First-principles data

Task: estimate the DFT (PBE) result for Pt2Pd3 (Immm, orthorhombic).
Answer: formation energy from the elements -0.02 eV per atom

Task: estimate the DFT (PBE) result for a sheet of PtSSe (two layers, turned 180°, Se over Pt).
Answer: calculated bandgap 0.61 eV